Simulation summary

Ba2AlNbO6 (#123) | r2SCAN+rVV10 | computed band gap: 0.67 eV